First-principles data

ordered CdAs₀.₅P₁.₅ (C2, #5)
functional: PET-MAD-S 1.6 (machine-learned potential)
orientation-averaged phonon thermal conductivity at 300 K: 4.035 W/mK
average κ_L at 300 K (isotopically pure): 4.086 W/mK

BiCuSeO (P4/nmm, #129), pressure: 3 GPa
functional: DFT-PBEsol
remark: doubtful
orientation-averaged phonon thermal conductivity at 300 K: 2.462 W/mK
κ_L (⊥ c, 300 K): 3.000 W/mK
phonon thermal conductivity along the c-axis at 300 K: 1.386 W/mK
average κ_L at 300 K (isotopically pure): 2.465 W/mK
expt.: BiCuSeO (P4/nmm): thermal conductivity 0.86 W/(m K) (300 K, total, undoped); BiCuSeO (P4/nmm) at ambient pressure: thermal conductivity 1 W/(m K) (polycrystal, 298 K)

Mg2STe (I-42d)
functional: PET-OMAD-S+D3(BJ) (machine-learned potential)
orientation-averaged phonon thermal conductivity at 300 K: 5.401 W/mK
κ_L (⊥ c, 300 K): 5.515 W/mK
phonon thermal conductivity along the c-axis at 300 K: 5.173 W/mK
average κ_L at 300 K (isotopically pure): 5.545 W/mK

ordered MgSe₀.₅S₀.₅ (P3m1, #156), superlattice with 1/1 periodicity
functional: DFT-r2SCAN
orientation-averaged phonon thermal conductivity at 300 K: 19.42 W/mK
κ_L (⊥ c, 300 K): 21.55 W/mK
phonon thermal conductivity along the c-axis at 300 K: 15.16 W/mK
average κ_L at 300 K (isotopically pure): 20.81 W/mK